First-principles data

[r2SCAN] AgGaGeSe4 (space group I-4, tetragonal), -1.2% uniaxial strain parallel to [100]: V/N = 25.4 Å³ per atom
[rVV10] PtSSe (space group C2/m, monoclinic): formation energy = -0.39 eV per atom
[AM05] BrCl3Cs2Sn (space group I4mm, tetragonal): V/N = 39.5 Å³ per atom
[HSE06] NbSiTi (space group P-62m, hexagonal): V/N = 15.7 Å³ per atom